Computed values

Ru₂AgNiAl₄ (P4mm) by PBEsol+DMFT => theoretical band gap Eg 0.00 eV
γ-Ge₂SiN₄, -2.25% (001) biaxial strain, out-of-plane dimension fixed by HSE06@PBE => theoretical band gap Eg 2.96 eV